First-principles data

According to r²SCAN, B11 Pd1 Si4 [P1] (widely separated impurity pair) has a shortest Pd–Pd distance of 3.909 Å.